DFT results

Calculations on the (010) surface of Co1 Fe1 Pt2 [Cm] (d_slab = 8.0 Å) with r2SCAN yield a work function of 4.6 eV.
With PBEsol, we obtain for the (101) surface of Rh1 W1 [P4/mmm] (d_slab = 8.9 Å) a work function of 5.2 eV.
Calculations on the (100) surface of Al1 V5 [Cmmm] (d_slab = 6.4 Å) with r2SCAN yield a work function of 5.1 eV.
With r2SCAN, we obtain for the (100) surface of Al5 Ta4 [I4/mmm] (d_slab = 8.8 Å) a work function of 3.9 eV.
With PBEsol, we obtain for the (100) surface of As2 K1 O1 Rb1 Sc2 [I4mm] (d_slab = 10.8 Å) a work function of 2.8 eV.
Calculations on a sheet of Co3NiO8 [R-3m] (1 layer) with r2SCAN+rVV10 yield a work function of 8.1 eV.
Calculations on the (110) surface of Hf4 Sc1 Zn5 [P4/mmm] (d_slab = 9.2 Å) with r2SCAN+SOC yield a work function of 4.2 eV.
With r2SCAN+SOC, we obtain for the (101) surface of Cu1 Hf4 Rh1 [P4/mmm] (d_slab = 12.2 Å) a work function of 3.2 eV.
With SOGGA, we obtain for the (010) surface of Au1 Se5 Y6 [C2/m] (d_slab = 18.2 Å) a work function of 2.8 eV.
Calculations on the (110) surface of Mg1 Ni1 Sc2 [P4/mmm] (d_slab = 4.5 Å) with HSE06 yield a work function of 3.4 eV.
Calculations on the (0001) surface of Fe3 Pt1 [R3̄m] (d_slab = 4.3 Å) with PBEsol yield a work function of 4.5 eV.
Calculations on the (112̄0) surface of Ni1 Pt3 [R3̄m] (d_slab = 6.8 Å) with HSE06 yield a work function of 4.8 eV.